DFT results

We ran r2SCAN+U on orthorhombic NiMnCl4 (Fdd2) and found that its maximum local magnetic moment is 4.46 μB, its μ0M is 0.00 T and its E(lowest non-FM order) − E(FM) is -40 meV per magnetic atom.
We ran r2SCAN on tetragonal Ti2MnFeCo4 (P4/mmm) and found that its magnetic moment per atom is 1.4 μ_B/atom.
When cubic ordered Na0.5Li0.5BaF3 (Fm-3m) is calculated with PBEsol, harmonic, the PBEsol frequency of the lowest zone-center optical mode (imaginary given as negative) is -105 cm-1, the GGA-PBEsol frequency of the top Gamma-point phonon excluding the LO shift is 451 cm-1, the lowest phonon frequency at cell-doubling q-points (PBEsol, negative if imaginary) is -87 cm-1, the GGA-PBEsol frequency of the leading phonon instability (negative, 0 if absent) is -105 cm-1, the upper edge of the PBEsol phonon spectrum is 507 cm-1 and the ω_tilt of the octahedra (PBEsol, negative if imaginary) is -105 cm-1.
When hexagonal ZrNi2Al3 (P6/mmm) is calculated with r2SCAN, the magnetic moment per atom is 0.0 μ_B/atom.
We ran r2SCAN+rVV10 on hexagonal Mg7Bi (P-6m2) and found that its ΔEf is 0.0 eV atom⁻¹.
We ran PBE on tetragonal NaMn4As3 (P4/mmm) and found that its magnetic moment per atom is 0.0 μ_B/atom.
When trigonal Gd2OBr2 (P-3m1) is calculated with r2SCAN+rVV10, the maximum local magnetic moment is 6.99 μB, the μ0M is 0.00 T, the Fermi-level spin polarization magnitude is 0.0 % and the E(lowest non-FM order) − E(FM) is -50 meV per magnetic atom.
We ran r2SCAN+U on rutile MoO2 (P42/mnm) and found that its maximum local magnetic moment is 1.24 μB, its μ0M is 0.67 T, its Fermi-level spin polarization magnitude is 100 % and its E(lowest non-FM order) − E(FM) is 58 meV per magnetic atom.